Computed values

r²SCAN with HSE06 band edges run on Ca3MgO4 in Cmmm, vanadium on the magnesium site (remark: Its formation energy is below zero at every Fermi level, so either the crystal takes up this defect in bulk, or a competing phase that would limit it isn't listed) finished: ZPL energy for hole capture by the 0 charge state = 3.20 eV, structural relaxation energy after a defect of charge 0 captures a hole = 1.27 eV, mean energy of the phonons coupled to hole capture by a centre of charge 0 = 55 meV, lower bound on the electron–phonon coupling strength (Huang–Rhys S) for hole capture at defect charge 0 = 23.0, classical nonradiative hole-trapping barrier (defect charge 0 before capture) = 0.73 eV, luminescence band maximum for radiative capture of a hole by the defect with charge 0 = 1.93 eV
r²SCAN+SOC run on Cr2AlC MAX phase in P63/mmc finished: magnetocrystalline anisotropy K = 0.0031 MJ/m³, magnetocrystalline energy = 0.0004 meV per magnetic atom